First-principles data

## Ni/Si-terminated NiSi(010) with one Ni atom 3.3 Å below the surface replaced by Ru, b < a < c setting
rev-vdW-DF2 results
z(Ru) − z(top atoms of clean surface): -3.29 Å
Ru displacement from the ideal lattice site: 0.05 Å
closest ruthenium–silicon contact distance: 2.32 Å
closest ruthenium–nickel contact distance: 2.72 Å
partial charge on Ru from Bader analysis: -1.02 e
maximum displacement of the host atoms: 0.10 Å